We ran HISS on O interstitial in 1:3:6 (In:Ga:Zn) amorphous In-Ga-Zn oxide (site relaxing to a peroxide at q = 0, d(O–Ga) = 1.92 Å and d(O–Zn) = 2.23 Å on the first O, d(O–Ga) = 1.92, 1.94 Å on the second) (remark: a learned potential made the glass; not checked against measurements, and a related check on crystals missed; a single hole may be bound too weakly; one site in one model; a lower form of another sort isn't counted) and found that its effective two-electron correlation energy (U_eff) is -1.35 eV.

We ran HSE06 on nitrogen at an interstitial site (N<sub>i</sub>) in ordered Hf<sub>0.5</sub>Zr<sub>0.5</sub>O<sub>2</sub> in Pc, #7 (polar orthorhombic phase, Hf and Zr in alternate (001) planes, charge 0, spin 1/2, about C1 symmetry, nucleus: O with 2 Zr at 2.10 to 2.37 Å and 2 Hf at 2.13 to 2.21 Å, 2.64 Å from the atom with the most spin) and found that its ¹⁷O principal hyperfine coupling constant (smallest in magnitude) is -7.27 MHz, its ¹⁷O HFC principal value A<sub>ii</sub> (second largest in magnitude) is -7.36 MHz, its largest-magnitude principal value of the ¹⁷O hyperfine tensor is -16.5 MHz and its core correction A<sub>1c</sub> to the ¹⁷O Fermi-contact hyperfine coupling is 2.15 MHz.

When the reaction Ru(cyclo[C(CHCH3)CHCHCHCH])(EtCp)* → Ru(EtCp)* + cyclo[C(CHCH3)CHCHCHCH]* on Ru(10-11) is calculated with optB88-vdW//rev-vdW-DF2 (remark: the same calculation in rev-vdW-DF2 missed its lab check; close to its periodic image, so may depend on the cell's size; no saddle, and the path may rise further), the energy of the highest point on the proposed path relative to the adsorbed reactant is 1.15 eV.

When Mo–O<sub>2</sub>CH bond cleavage in gas-phase Mo(O<sub>2</sub>CH) is calculated with B2GP-PLYP-D3(BJ)//ωB97X-D3(BJ) (remark: not checked against measurements), the bond dissociation energy (BDE) at 0 K is 3.93 eV.

We ran B3LYP-D4/C-PCM on the fourth transition state in the aqueous cleavage of the Ge-Ge bond of Ge(GeH3)F2-GeH3 (a cluster model of germanium) by F⁻ (3 further explicit waters, etchant at 1 mol/L, associative path; at this point: H transfer) and found that its r(Ge–Ge_leaving) is 4.264 Å and its imag. freq. (abs. value) is 1244 cm⁻¹.

When gaseous SiClI3 (name: chlorotriiodosilane) is calculated with ωB97M-V without VV10//ωB97X-D3(BJ) (remark: not checked against measurements), the mean static electronic polarisability is 21.1 Å^3.

We ran LAK on r2SCAN geometries on an In atom (bonded to 5 O; to 6 O without the defect; 3.93 Å from the defect) at an O vacancy holding one H (charge -1; as H on metal; the missing O was bonded to 2 Ga and 1 Zn; nearest metals Zn at 1.6 Å, Ga at 1.8 Å, Ga at 1.9 Å, Zn at 3.2 Å and In at 3.3 Å) in am-InGaZnO<sub>4</sub> (remark: such values missed their lab check, which had only other elements; a learned potential made the glass; it may ionize in a larger cell; metals trap two of the electrons, and in HSE06 such forms are almost never as stable as charge +1) and found that its C_Q (e²qQ/h) of ¹¹⁵In is 224 MHz.

When the reaction Al(CH3)* + F* + CH4(g) → Al(CH3)2* + HF(g) at a top Al atom (originally bonded to 3 O and 3 F) on fluorinated α-Al<sub>2</sub>O<sub>3</sub>(0001) with 15.3 F/nm² (in-plane supercell area: 1.37 nm2) is calculated with ωB97M-V//r2SCAN+rVV10 (remark: not checked against measurements), the ΔE of ligand uptake is 3.18 eV.

We ran RPBE on the Σ57 (445)[1-10] symmetric tilt grain boundary in CsCl-type RhAl (remark: not checked against measurements; a lower structure may exist) and found that its work of separation is 2.55 J m⁻².

We ran B3LYP-D4/C-PCM on the aqueous cleavage of the Al-N bond of [Al(OH)3-NH2]⁻ (a cluster model of AlN in an alkali) by acid hydrolysis with H3O⁺ (1 M etchant, +3 explicit H2O, hydrolytic cleavage) (remark: this method missed its lab check; the metal has fewer neighbors than in many solids, so may react far more easily than its film; the metal may hold too few waters; ωB97M-V's barriers on metals are below measured ones) and found that its free-energy increase ΔG at 25 °C between the two states identified by ωB97M-V as setting the barrier is 25.3 kJ mol⁻¹.

We ran r2SCAN ΔSCF on r2SCAN+rVV10 geometries on a Si atom (in C3H9Si; bonded to 3 C, and to 3 W of the surface) of reacted SiHMe3 (split into C3H9Si (on W) and H (on W)) on adsorbate-free W(110) (surface concentration Γ = 0.88 nm⁻²) (remark: its lab check passed, but had no case like this; other products may be lower) and found that its Si 2p3/2 binding energy (referenced to the Fermi level, calibrated to one measured line) is 99.85 eV.

We ran LAK on r2SCAN geometries on an In atom (bonded to 6 O at 2.12 to 2.48 Å) in amorphous In-Ga-Zn oxide (In:Ga:Zn = 2:1:1) (defect-free, quenched sample 3) (remark: such values missed their lab check, which had only other elements; a learned potential made the glass) and found that its C_Q (e²qQ/h) of ¹¹⁵In is 152 MHz.

We ran RPBE + defect scattering theory on aluminum-site rhenium (ReAl) in RuAl (ruthenium aluminide) in Pm-3m, #221 (remark: not checked against measurements) and found that its residual resistivity per atomic percent in the dilute limit is 5.33 μΩ cm per at.%.

When an O atom (bonded to 2 In and 2 Zn at 1.96 to 2.18 Å) in non-crystalline In–Ga–Zn oxide with [In]:[Ga]:[Zn] = 5:1:3 (defect-free quenched configuration #1) is calculated with r2SCAN with semicore states (remark: such values missed their lab check; a learned potential made the glass), the ¹⁷O quadrupolar coupling constant C_Q is -2.40 MHz.

We ran rev-vdW-DF2 on the reaction SiF* + H* → HF* + Si* on Si-terminated NbSi<sub>2</sub>(10-12) and found that its TS F···Si distance (bond cleavage) is 2.00 Å, its F-H separation at the saddle point for the nascent bond is 1.08 Å, its absolute value of the transition-state imaginary frequency, frozen slab is 370 cm⁻¹, its net adsorbate charge at the transition state from Bader analysis is -0.23 e and its zero-point vibrational energy correction to the forward reaction barrier is -0.06 eV.

When the band of the bend of SiH bonded to three Ge (mixed with the bend of SiH bonded to two Ge and Si; 2 modes per cell) at the reacting site before the step Si-H* + Hf(NMe2)4 → Si-Hf(NMe2)3* + HNMe2 on H/Si<sub>0.5</sub>Ge<sub>0.5</sub>(100)-(2×1) with two H per dimer (one on each atom) (slab model with a cell area of 1.2 nm²) is calculated with r2SCAN+rVV10 (remark: one random arrangement of the alloy), the intensity-weighted ⟨ν̃_harm⟩ is 607 cm⁻¹ and the vibrational wavenumber in the harmonic approximation with hydrogen exchanged for deuterium is 451 cm⁻¹.

We ran CCSD(T)//PBE0-D3(BJ) on the gas-phase reaction SiH2Me2 + HF → SiH2MeF + CH4 and found that its ΔH<sub>rxn</sub> at 298 K is -138.8 kJ mol⁻¹.

When S substituting for Si at the coincidence interface of Si-terminated CoSi2(111) with two sheets of graphene (substituting for Si 4.6 Å from the interface plane, one solute atom per 1.10 nm², matched at 3:7 surface cells, rotated by 10.9°, graphene strained by 0.1% and 0.1%) is calculated with r2SCAN+rVV10 (remark: not checked against measurements; an idealized interface, with no sites tried inside the graphene), the solute segregation energy, referenced to a substitutional site in bulk CoSi<sub>2</sub> (negative values favour segregation) is -0.04 eV.

We ran rev-vdW-DF2 on the reaction Ru(dmbd)(CO)3* → Ru(CH3C(CH2)C(CH2)CH2)(CO)3* + H* on Ru/Si-terminated CsCl-type RuSi(110) (dmbd: 2,3-dimethylbutadiene) (remark: this method missed its lab check) and found that its transition-state energy relative to the adsorbed reactant is 1.04 eV and its apparent activation barrier, referenced to the gas-phase reactant is 0.24 eV.

We ran HSE06 on r2SCAN geometries on a Zn atom (bonded to 3 O and 1 H; to 4 O without the defect; 1.80 Å from the defect) at interstitial H (charge -1; as H on metal; nearest metals Zn at 1.6 Å, Zn at 1.8 Å, Zn at 1.8 Å, Zn at 2.5 Å and Zn at 3.3 Å) in indium zinc oxide (amorphous, 1 In per 3 Zn) (remark: such values missed their lab check; a learned potential made the glass; usually not the lowest form at this charge) and found that its ⁶⁷Zn C_Q is 32.3 MHz.

We ran PBE0-D3(BJ)//ωB97X-D3(BJ) on gaseous WFCl (name: chlorofluorotungsten) (remark: not checked against measurements; includes a large, rough spin-orbit shift; a ground state's spin is unsure) and found that its vertical ionization energy is 8.18 eV.

We ran HSE06 on Ag on Al's site in wurtzite AlN in P63mc (charge -2) (remark: from a small supercell, whose images affect the defect strongly) and found that its Ag-N bond length (3 nearest N atoms) is 2.21 Å, its stretching force constant between silver and each of its 3 nearest nitrogen atoms is 5.7 eV/Å², its d(Ag–N) for the 4th nearest N atom is 2.22 Å and its Ag–N stretching force constant for the 4th nearest N atom is 4.9 eV/Å².

We ran r2SCAN+rVV10 on HfBr<sub>4</sub> adsorbate on the (101) surface of α-cristobalite SiO<sub>2</sub> bearing 2.4 Me3SiO– and 2.4 OH groups per nm² (intact molecule, surface coverage 0.61 nm^-2) (remark: distant slab atoms move, so it may depend on the cell's size; one of several forms of this termination) and found that its adsorbate charge state from Bader charge analysis (net charge, electron gain negative) is 0.03 e and its vacuum level shift ΔE<sub>vac</sub> due to adsorption is 0.50 eV.

We ran transition-state theory on r2SCAN+rVV10 on the reaction MoCl5 → MoCl4* + Cl* at a full inhibitor layer of trimethoxy(phenyl)silane (bound by SiPh(OMe)3 → SiC9H13O3* + ½ H2; 1.3 per nm²), less one molecule per cell, on clean molybdenum (110) surface (lateral cell area 1.54 nm², under 10 Pa of gas) (remark: not checked against measurements; an upper limit; other bonds change too; the adsorbed precursor is ionized, so this holds only at about one per cell; with estimated vibrations) and found that its log₁₀ of the net reaction rate per surface site (s⁻¹) at 250 °C, side reactions ignored is 4.1, its log₁₀ of the net reaction rate per surface site (s⁻¹) at 400 °C, side reactions ignored is 4.1 and its log₁₀ of the net reaction rate per surface site (s⁻¹) at 550 °C, side reactions ignored is 4.0.